Al3GaBP5 in Cm, -2% uniaxial strain along [001] | PBEsol | mean electron mass 0.35 electron masses
B1 calcium sulfide | r²SCAN | mean electron mass 0.42 electron masses
C₄H₁₀Se in P2₁, at p = 4 GPa | rVV10 | mean electron mass 0.98 electron masses
silver thiogallate in R3̄m, +0.75% shear deformation between [112̄0] and [11̄00] | HISS (remark: doubtful) | mean electron mass 0.33 electron masses
1T-tin diselenide in P3̄m1, biaxial ε∥ = +0.75%, (101̄0) plane | LDA | mean electron mass 0.35 electron masses [experiment: SnSe2 (P-3m1): electron mass 0.4 m_e (single crystal, effective mass, n-type, uncertainty 0.2)]
MnGeF₄ in C2/c | HSE06 | mean electron mass 1.26 electron masses
H₂GaCl₅ in P1 | GAM | mean electron mass 0.77 electron masses
C14H12F4At2N2 in P21/c | r²SCAN+D4 (remark: doubtful) | mean electron mass 2.70 electron masses
barium magnesium tantalate in P3̄m1 | HLE17 | mean electron mass 0.92 electron masses
ordered Sc₀.₅Al₀.₅N in C2/m, in the unit cell of GaAlN₂ | r²SCAN | mean electron mass 0.33 electron masses
tin monoxide in Pca2₁, uniaxial [100] strain of +3% | r²SCAN+rVV10 (remark: doubtful) | mean electron mass 0.53 electron masses
Sb4SSe3Te2 in R3m, -3% biaxial strain in the (0001) plane | r²SCAN+D3(BJ) | mean electron mass 0.25 electron masses
C₂₀H₂₀S₂ in P1̄, at p = 2 GPa | LDA (remark: doubtful) | mean electron mass 2.55 electron masses
Ca₃SeO₆ in R3̄ | PBEsol | mean electron mass 0.67 electron masses
CsAlS2 in C2/c, -1.5% uniaxial strain along [010] | HLE17 | mean electron mass 0.40 electron masses
SrCaSe4 in P4/nbm | r²SCAN | mean electron mass 0.43 electron masses
BaCuPSe4 in I-4 | PBEsol+D3(BJ) | mean electron mass 1.15 electron masses
2H-YCuO₂ in P6₃/mmc, biaxial ε∥ = +1.2%, (101̄0) plane | LDA | mean electron mass 0.67 electron masses
CBr4 in I-42m | LDA+SOC | mean electron mass 1.52 electron masses
C₆H₁₆Al₂Cl₄N₂ in P1̄ | rVV10 | mean electron mass 1.23 electron masses
sulfur in P2₁/c, biaxial ε∥ = +2%, (010) plane | r²SCAN+D3(BJ) (remark: doubtful) | mean electron mass 1.76 electron masses
1T-platinum disulfide in P3̄m1, +6.75% shear deformation between [112̄0] and [0001] | optB86b-vdW | mean electron mass 0.28 electron masses
C₂₀Br₁₄N₄ in P1̄, at p = 3 GPa | PBEsol+D3(BJ) | mean electron mass 1.50 electron masses
monoclinic Ba₂BiTaO₆, biaxial ε∥ = -1.5%, (010) plane | GLLB-SC (remark: doubtful) | mean electron mass 0.58 electron masses
BaSr₃Zr₄O₁₂ in Amm2 | LAK | mean electron mass 0.66 electron masses
NiAs-type barium oxide in P6₃/mmc, at p = 16 GPa | r²SCAN | mean electron mass 0.47 electron masses [experiment: BaO (phase not stated) at ambient pressure: electron mass 0.86 m_e (500 to 700 K, polaron, Hall mobility)]
KLaS2 in R-3m | r²SCAN | mean electron mass 0.70 electron masses
2H-SnS2 in P-3m1, +1.2% shear strain between [1-100] and [11-20] | rev-vdW-DF2 (remark: doubtful) | mean electron mass 0.39 electron masses
SrAuSe2 in C2/m | MGGAC | mean electron mass 0.24 electron masses
LiIn2GaI4 in P2/m | GAM (remark: doubtful) | mean electron mass 0.37 electron masses
C18H16N4O2 in P-1, at 6 GPa | optB86b-vdW | mean electron mass 3.90 electron masses
Cs₅LiSbAs in R3m | LAK | mean electron mass 0.21 electron masses